Simulation summary

FeV(BO3)2 in R-3, start: HSE06 by spin-polarised G0W0@HSE06 => height of the lowest empty d state above the conduction band bottom from one-shot GW on top of HSE06 0.00 eV